{"compound": "FrTlLu2Se4", "space_group": "P-6m2", "method": "HSEsol", "computed band-gap energy [eV]": 2.01}